According to DFT (PBEsol), N diffusion along the Σ9 (114)[1-10] symmetric tilt grain boundary in fcc Rh (remark: the same calculation in r2SCAN missed its lab check) has an E_seg relative to the most stable bulk Rh site (negative = bound) of -1.08 eV.